| Formula | Space group | System | Functional | Remark | Surface energy per unit area [J m-2] |
|---|---|---|---|---|---|
| ZnMn3Te4 | P-43m | (111)-oriented surface | r²SCAN+rVV10 | may be polar | 0.6 |
| BaB4Se7 | Pmn2_1 | (011)-oriented surface | r²SCAN | may be polar | 0.4 |